Computed values

Crystal, Symmetry, System, Theory, Remark, D(E) averaged from about 0.4 eV below to about 0.4 eV above E_F [states/eV per atom]
ordered Sn0.125Ge0.875, Pm, -, vdW-DF2, -, 0.074
Cu1 Si1 Y1, Pmmm, -, PBEsol, -, 0.485
In1 Ni8 Sc3, R3m, "neutral nickel vacancy (V_Ni) (site 1 of 4), cell size N_atoms = 36", PBEsol, doubtful: it relaxed to a cell whose proportions differ from the given one's by over 8%, 0.823
Bi2 Ni1 Ti6, P31m, "neutral oxygen interstitial (O_i), cell size N_atoms = 27", HSEsol, -, 0.574